- YAl3Cl12 (P3112): r²SCAN+rVV10 ⟨q_Bader⟩(Y) 2.19 e, ⟨q_Bader⟩(Al) 2.46 e, ⟨q_Bader⟩(Cl) -0.80 e
- La4Ni2Al5 (P2/m): r²SCAN perceptual lightness L* 80, CIELAB a* 0.00, colour coordinate b* 3, C*_ab 3